DFT results

r2SCAN run on ScFe6Ge6 in P6/mmm finished: net magnetic moment μ = 0.00 μ_B/atom
r2SCAN+rVV10 run on monoclinic Na6Sn2Se7 in C2/c finished: net magnetic moment μ = 0.00 μ_B/atom
r2SCAN run on tetragonal NbGeSb in P4/nmm finished: net magnetic moment μ = 0.00 μ_B/atom
r2SCANh run on rhombohedral Hg4ZnSe5 in R3m finished: net magnetic moment μ = 0.00 μ_B/atom
r2SCAN+U run on monoclinic Bi2NiMnO6 in P21/c finished: net magnetic moment μ = 0.50 μ_B/atom; vs measured: Bi2NiMnO6 (C2): saturation moment per atom = 0.4 μB (bulk)
r2SCAN+rVV10 run on CdTe finished: net magnetic moment μ = 0.00 μ_B/atom
r2SCAN run on K2ZrTe3 in P21/m finished: net magnetic moment μ = 0.00 μ_B/atom
r2SCAN run on orthorhombic Cu2GeTe2Se in Imm2 finished: net magnetic moment μ = 0.00 μ_B/atom